Relaxed structures from a DFT study of interstitial Cu near the interface of amorphous Al2O3 on amorphous InGaZnO4

They can include metastable forms and reference structures, such as a clean host or a free molecule. Learned potentials proposed many of the starting structures, and made any amorphous part.

A periodic cell (Al104CuGa40In40O316Zn40, charge +2, net moment 1 μB), relaxed in HSE06:
541
Lattice="11 11 0 -11 11 0 0 0 25.6374" pbc="T T T"
O -3.427 9.47 0.225
O 7.574 9.465 0.213
O 0.262 9.909 0.237
O 0.251 20.904 0.217
Ga -2.694 3.751 0.304
Ga -2.694 14.755 0.302
In 2.586 3.956 0.498
In 2.59 14.949 0.49
O -5.307 7.201 0.64
Zn 6.916 11.229 0.65
O 5.698 7.197 0.652
Zn -4.093 11.233 0.66
Zn 3.547 11.542 0.664
Zn -7.475 11.558 0.662
In -1.597 9.076 1.047
In -1.599 20.07 1.04
Ga -5.313 5.315 1.058
O -2.017 5.325 1.082
In -0.046 6.13 1.145
In -7.428 7.522 1.058
In 3.578 7.519 1.067
O 1.39 7.709 1.124
Ga -5.314 16.312 1.077
O -2.014 16.326 1.079
In -0.043 17.131 1.142
O 1.385 18.712 1.11
O -5.17 14.227 1.18
O 5.844 14.22 1.169
O 3.834 5.399 1.306
O 3.836 16.399 1.287
O -1.917 2.682 1.617
Zn -0.005 2.884 1.616
O -7.671 9.833 1.599
O 3.34 9.809 1.59
O 3.062 13.204 1.637
O -1.918 13.681 1.61
Zn -0.009 13.886 1.613
O 0.386 0.948 1.719
O 0.392 11.957 1.732
O -7.945 13.211 1.654
Zn 1.459 9.643 1.825
Zn -9.55 9.65 1.807
O 0.922 4.476 2.193
O 0.926 15.468 2.184
O -5.178 11.298 2.348
O 5.822 11.285 2.331
O -1.347 7.536 2.518
O -2.199 10.567 2.488
O 8.799 10.559 2.482
O -1.346 18.534 2.515
Ga -5.197 13.121 2.58
Ga 5.814 13.108 2.565
O -4.626 5.569 2.852
Zn -2.56 5.798 2.93
O -4.626 16.568 2.873
Zn -2.56 16.806 2.922
O -6.722 7.71 3.067
O 4.289 7.699 3.088
Ga -0.634 11.293 3.086
Ga 10.363 11.292 3.079
Ga 2.848 13.012 3.433
Zn -2.145 2.859 3.521
O 0.408 9.725 3.497
In -6.75 9.886 3.48
In 4.277 9.88 3.464
Ga -8.162 13.026 3.452
Zn -2.151 13.862 3.509
O 0.41 20.726 3.484
O 1.053 6.708 3.73
O 1.058 17.706 3.717
O -3.845 13.079 3.837
O 7.158 13.062 3.828
Ga -0.261 7.978 3.947
O -6.405 13.681 3.903
O 4.601 13.662 3.881
Ga -0.25 18.979 3.938
Ga 1.35 4.868 3.983
Zn -6.015 15.687 3.99
Zn 4.989 15.672 3.957
Ga 1.357 15.861 3.965
In -3.646 10.916 4.115
In 7.374 10.909 4.122
O 2.917 11.345 4.146
O -8.087 11.37 4.193
O -1.703 4.551 4.273
Zn 2.864 7.124 4.258
In -5.002 7.33 4.27
In 6.005 7.33 4.306
O -1.69 15.552 4.252
Zn 2.877 18.111 4.258
O 1.631 3.014 4.372
O -4.993 9.388 4.423
O 6.02 9.387 4.428
O 1.656 13.996 4.381
O -0.888 1.45 4.487
O -0.881 12.462 4.491
O 3.213 5.194 4.622
O 3.213 16.175 4.567
O -3.126 6.901 4.993
Zn -9.412 10.176 5.038
Zn 1.609 10.181 5.031
O -3.109 17.907 5.007
O -8.052 8.824 5.127
O 2.963 8.824 5.145
O -2.286 10.09 5.501
O 8.732 10.076 5.505
Ga -5.3 13.429 5.512
Ga 5.702 13.406 5.498
O 6.141 15.217 5.534
O -4.832 15.231 5.56
Zn 0.141 2.953 5.685
O -0.399 8.13 5.742
Zn 0.141 13.959 5.682
O -0.368 19.138 5.736
O 0.857 4.921 5.921
In -2.779 5.008 5.95
O -4.461 11.889 5.94
O 6.569 11.881 5.946
O 0.87 15.902 5.89
In -2.742 16.014 5.936
O -5.96 6.837 6.114
O 5.088 6.838 6.181
In 2.803 15.03 6.372
In 2.784 4.103 6.45
In -2.382 8.233 6.534
In 9.755 11.543 6.485
In -1.246 11.552 6.467
In -2.347 19.231 6.544
O 4.142 13.32 6.603
O -6.853 13.418 6.646
Zn 0.237 6.553 6.717
O -10.195 10.743 6.737
O 0.817 10.759 6.728
Zn 0.314 17.558 6.678
In -7.138 8.3 6.92
In 3.848 8.283 6.94
O -1.254 2.596 7.052
Zn 2.754 11.929 7.116
Zn -8.253 11.954 7.083
O -1.256 13.616 7.061
O 1.517 2.56 7.207
O 1.508 13.545 7.225
O -6.848 10.398 7.28
O 4.16 10.373 7.327
O -1.567 17.307 7.325
O -1.647 6.322 7.367
Zn -5.311 16.378 7.385
Zn 5.611 16.374 7.353
O 1.695 7.711 7.613
O 1.715 18.703 7.625
In -4.634 10.816 7.653
In 6.365 10.81 7.66
O -3.581 4.406 7.778
O -3.947 8.824 7.795
O 7.066 8.806 7.795
O -3.537 15.476 7.803
Ga 0.796 9.327 7.908
Ga 0.796 20.314 7.925
O 3.972 15.477 8.05
O 4.017 4.582 8.139
O -2.571 11.45 8.138
O 8.423 11.42 8.154
In 8.071 13.544 8.522
In -2.921 13.574 8.511
Ga -6.606 13.683 8.598
Ga 4.399 13.691 8.585
O -0.886 9.099 8.657
O -4.916 12.908 8.674
O 6.062 12.864 8.7
O -0.872 20.076 8.714
In 0.207 3.016 8.804
In 0.237 14.014 8.815
Zn -2.461 5.496 9.005
O -6.803 8.327 9.02
O 4.196 8.28 9.029
Zn -2.296 16.517 8.963
O -7.68 12.131 9.093
O 3.334 12.136 9.126
O -5.106 6.108 9.236
Ga -7.115 10.221 9.174
Ga 3.886 10.181 9.217
O -9.028 9.756 9.351
O 1.962 9.757 9.369
O -0.046 1.093 9.545
O 5.947 6.059 9.476
O -1.59 3.786 9.649
Zn 2.13 7.632 9.585
In -4.703 8.129 9.619
In 6.286 8.152 9.609
O -0.036 12.121 9.62
Zn 2.255 18.655 9.588
O -1.568 14.778 9.683
O 5.708 10.319 9.816
O -5.296 10.376 9.772
In -1.634 10.917 9.95
O 1.622 3.91 10.008
In 9.368 10.915 9.991
Ga 4.394 5.247 10.144
Ga -1.084 7.919 10.13
Zn -9.347 11.502 10.118
Zn 1.681 11.525 10.142
O -2.732 7.06 10.208
O 1.551 14.891 10.156
O -2.659 18.017 10.196
Ga -1.046 18.944 10.225
Ga 4.678 16.289 10.307
O 0.379 6.905 10.379
O -6.59 14.382 10.388
O 4.456 14.436 10.415
Zn -4.861 12.21 10.545
O 0.476 17.993 10.486
Zn 6.14 12.178 10.573
O -2.913 12.494 10.598
O 8.083 12.474 10.6
O 3.056 6.432 10.725
O 3.191 17.423 10.755
Ga 2.772 3.01 11.221
O -1.295 9.382 11.304
Ga 2.835 14.055 11.254
Zn -4.025 16.941 11.377
O -1.302 20.396 11.386
In 1.085 5.31 11.593
In 1.29 16.449 11.624
O -8.85 12.381 11.707
O 2.186 12.428 11.734
In -1.836 2.796 11.769
O -7.584 9.337 11.836
In -1.828 13.799 11.768
O 3.489 9.303 11.869
O 5.145 5.741 11.96
O -5.58 5.905 11.988
Zn -3.463 6.25 11.964
Ga 4.189 7.417 11.976
Ga -6.75 7.506 11.974
O 6.002 8.227 11.992
O -5.08 8.46 11.954
O -5.728 12.193 12.232
O -0.072 3.611 12.279
O 5.289 12.098 12.264
O -2.885 4.506 12.404
Zn -5.971 10.305 12.393
O -0.405 15.153 12.387
O -2.95 15.711 12.414
Zn 5.136 10.185 12.474
O 2.697 4.222 12.562
O 2.759 15.3 12.607
O -0.871 0.989 12.825
O -0.816 12.18 12.782
Cu -1.444 16.802 12.873
Ga 0.943 1.24 13.072
Ga -1.198 8.898 13.086
Ga 1.007 12.227 13.108
O -2.688 7.726 13.21
Ga -1.112 20.065 13.212
Ga 2.328 9.086 13.334
O -2.387 18.614 13.334
O 0.56 8.274 13.402
Ga -8.642 9.125 13.35
Zn 4.38 15.899 13.43
Zn 4.228 4.813 13.479
O 3.227 7.317 13.515
O 3.3 18.336 13.512
O 0.607 19.364 13.529
O 0.483 5.608 13.616
Ga -5.058 13.029 13.674
Ga 5.96 12.998 13.674
O -3.181 13.249 13.682
O 0.344 16.839 13.721
Ga 6.864 8.226 13.766
Ga -4.288 8.426 13.764
O 7.809 13.161 13.753
O 1.563 10.718 13.935
O -9.356 10.773 13.925
O -5.138 14.834 13.997
O 5.872 14.796 14.006
Al -3.239 4.035 14.063
Al 0.059 3.967 14.066
O 6.4 10.012 14.059
O -4.718 10.182 14.061
Al -3.311 15.091 14.094
O 1.036 13.617 14.247
Al 0.085 15.102 14.222
O 0.987 2.491 14.363
Al 0.648 6.965 14.624
O -1.497 9.943 14.554
O 9.537 9.947 14.756
In -1.697 12.058 14.758
In 9.329 12.071 14.832
Al 0.65 18.143 14.833
O -1.56 3.759 14.859
O -1.597 14.886 14.871
O -3.513 5.562 15.032
O -7.801 9.233 15.11
O 3.136 9.208 15.105
O -3.526 16.597 15.074
O 5.763 7.545 15.215
O -5.232 7.601 15.219
Al -7.283 7.508 15.326
Al 3.634 7.478 15.323
O 5.349 12.375 15.342
O 4.116 5.678 15.355
O -5.653 12.452 15.359
O 4.176 16.688 15.35
O -0.793 7.239 15.582
Al 6.239 10.85 15.627
O 1.963 6.753 15.731
Al -8.971 10.443 15.658
Al 1.98 10.407 15.695
Al -4.803 10.921 15.661
O 3.084 3.399 15.832
Al -5.132 5.671 15.839
O 3.124 14.387 15.829
Al -5.184 16.694 15.838
O 2.051 17.773 15.753
O -0.759 18.263 15.85
Al -1.155 8.97 16.013
Al 1.427 13.549 16.038
O 0.749 15.319 15.988
Al 1.422 2.514 16.1
O 0.677 4.26 16.078
Al 2.442 5.038 16.105
Al -2.345 6.485 16.051
Al 2.537 16.047 16.095
Al -2.368 17.512 16.147
O -3.164 11.34 16.192
O 7.83 11.319 16.23
O -8.711 12.004 16.331
O 2.219 12.01 16.282
O -0.483 12.92 16.346
Al -1.157 20.008 16.289
O -2.79 8.252 16.351
O 8.149 8.252 16.37
O 0.46 9.664 16.378
Al -6.399 13.749 16.415
Al 4.647 13.716 16.385
O 0.578 20.627 16.357
O -0.438 1.868 16.509
Al -1.155 3.572 16.679
Al -1.284 14.526 16.696
O -5.431 9.744 16.791
O 5.529 9.728 16.774
O -5.253 15.094 16.76
O 5.786 15.072 16.765
Al -4.458 8.211 16.934
Al 6.482 8.192 16.938
O -2.05 5.14 17.192
O -2.093 16.119 17.232
O -7.003 7.661 17.305
O 3.965 7.653 17.287
O -2.959 13.802 17.259
O 8.104 13.8 17.257
O -4.317 6.383 17.356
O -4.345 17.363 17.387
Al -3.689 4.31 17.63
O 2.721 10.164 17.64
O -8.209 10.17 17.71
Al -3.753 15.331 17.653
Al 4.185 9.309 17.833
Al -3.099 12.134 17.777
Al 7.894 12.149 17.782
O 2.521 5.21 17.867
Al -6.757 9.304 17.861
O -6.672 12.934 17.935
O 4.303 12.913 17.903
O 2.535 16.212 17.862
O 1.526 13.596 18.029
O 1.562 2.583 18.069
Al 0.972 9.583 18.094
Al 2.633 12.064 18.122
Al 1.067 20.59 18.062
Al -8.334 12.065 18.157
Al 2.739 6.872 18.346
Al 2.754 17.882 18.333
O -0.85 20.099 18.399
O -0.657 3.521 18.506
O -0.687 14.495 18.477
Al -0.103 1.784 18.617
O 1.39 7.955 18.568
O -0.789 9.101 18.601
O 6.484 11.528 18.645
Al 1.168 15.31 18.644
O 1.376 18.947 18.557
Al 1.161 4.302 18.662
O -4.251 8.488 18.713
O 6.707 8.478 18.716
O -4.5 11.518 18.65
O -1.65 11.811 18.728
O 9.332 11.804 18.74
Al -0.09 12.799 18.692
O -10.12 11.191 18.814
O 0.893 11.22 18.828
O 0.135 5.753 18.911
O 0.112 16.733 18.859
Al -1.525 5.054 19.22
Al -3.782 6.775 19.152
Al -1.55 16.046 19.202
Al -3.803 17.782 19.169
Al -0.299 18.424 19.228
O -3.523 4.747 19.333
O -2.045 6.834 19.324
Al -0.293 7.443 19.292
O -2.056 17.843 19.294
O -3.542 15.746 19.355
Al -5.864 12.506 19.482
Al 5.118 12.509 19.46
O -6.429 9.343 19.642
O 4.533 9.355 19.617
Al 9.484 10.284 19.607
Al -1.511 10.311 19.667
Al -4.606 9.956 19.808
Al 6.371 9.964 19.785
O 3.47 6.73 19.95
O -7.642 11.889 19.888
O 3.338 11.893 19.865
O 3.466 17.744 19.946
O -5.045 6.386 20.346
O 1.879 15.25 20.344
O 0.459 1.904 20.43
O 1.886 4.239 20.356
O 5.953 6.39 20.378
O 5.982 13.807 20.444
O 8.002 10.145 20.472
O -2.997 10.184 20.514
O 0.467 12.927 20.452
O -5.006 13.802 20.463
Al -6.142 7.763 20.747
Al 4.84 7.769 20.738
Al -10.025 11.189 20.698
Al 0.987 11.205 20.728
O -8.922 9.756 20.831
Al -4.853 15.623 20.815
Al 6.156 15.625 20.791
O -1.227 4.713 20.947
O 2.07 9.765 20.852
Al -7.235 10.47 20.945
Al 3.758 10.484 20.936
O -5.419 11.351 20.885
O 5.564 11.358 20.869
O -1.229 15.712 20.927
O 0.111 7.483 21.017
O 0.11 18.478 20.955
O -0.542 21.323 21.031
Al 2.954 5.473 21.07
O -0.551 10.399 21.092
Al 2.953 16.483 21.059
O 6.189 8.802 21.437
Al 1.293 2.991 21.473
O -4.78 8.78 21.452
Al 1.308 14.012 21.488
O 4.375 15.579 21.64
O 4.376 4.565 21.653
Al 0.061 5.782 21.815
Al 1.665 8.177 21.78
Al -4.396 12.664 21.826
Al 6.595 12.67 21.809
Al 0.051 16.794 21.791
Al 1.663 19.174 21.751
O -7.38 8.245 22
O 3.612 8.241 22.005
Al -3.401 9.625 22.142
Al 7.59 9.623 22.11
O 1.815 17.291 22.137
O 1.827 6.282 22.157
O 8.259 13.35 22.241
O -3.813 4.859 22.304
O -2.733 13.35 22.252
O -3.81 15.852 22.317
Al -2.127 4.204 22.392
Al -2.12 15.208 22.39
O -10.015 11.452 22.508
O 1.004 11.485 22.535
O -8.32 13.445 22.504
O 2.693 13.466 22.508
O 0.436 3.972 22.633
O 0.428 14.986 22.63
O 3.866 10.943 22.746
O -7.139 10.934 22.751
Al -0.401 21.227 22.839
Al -0.389 10.252 22.876
Al -6.866 14.352 22.922
Al 4.149 14.372 22.917
O -1.934 9.082 22.989
O 9.053 9.074 22.963
O -4.007 11.11 23.009
O 6.99 11.107 22.983
O -1.211 5.941 23.089
O -5.398 13.384 23.133
O 5.61 13.396 23.122
O -1.221 16.95 23.061
O 0.77 8.87 23.277
Al -8.55 11.838 23.292
Al 2.472 11.858 23.309
O 0.756 19.846 23.252
O -5.962 6.462 23.602
O 5.037 6.456 23.615
Al -6.851 7.926 23.63
Al 4.146 7.917 23.633
Al -4.417 5.766 23.711
Al -5.653 10.85 23.728
Al 5.353 10.838 23.716
Al -4.42 16.758 23.72
Al -1.723 18.466 23.748
Al -1.714 7.466 23.758
Al -2.299 12.73 23.87
Al 8.698 12.726 23.856
O -1.69 3.543 24.197
O -3.413 7.171 24.188
O -5.634 9.142 24.237
O 5.364 9.134 24.234
O -1.006 11.536 24.18
O 9.986 11.525 24.153
O -1.684 14.55 24.203
O -3.416 18.164 24.189
Al 0.099 3.92 24.324
Al 0.105 14.922 24.325
O -6.942 14.472 24.687
O 4.067 14.476 24.682
O 2.831 8.053 24.767
O 2.829 19.063 24.758
Al 1.043 8.398 25.011
O -8.874 11.523 24.95
O 2.14 11.525 24.963
Al -5.288 13.648 25.027
Al 5.718 13.643 25.018
Al 1.036 19.394 24.993
O -4.304 4.62 25.104
O -4.308 15.616 25.115
O 1.002 5.115 25.223
O -0.728 7.662 25.224
Al -4.445 8.225 25.184
Al 6.552 8.218 25.183
O -5.81 11.813 25.228
O 5.197 11.808 25.211
O -3.5 12.965 25.178
O 7.505 12.956 25.171
O 1.005 16.121 25.218
O -0.734 18.657 25.212
O 0.559 2.557 25.33
O 0.576 13.562 25.331
Al 0.417 0.734 25.48
Al 0.434 11.738 25.495
